Calculated properties

## Te segregated at the Σ3 (111)[1-10] symmetric tilt grain boundary in fcc Cu, solute replacing Cu at the GB plane, 0.66 nm² of boundary per solute atom
DFT-r2SCAN results
remark: this method missed its lab check
solute binding energy relative to a substitutional site in bulk Cu, negative if bound: 0.02 eV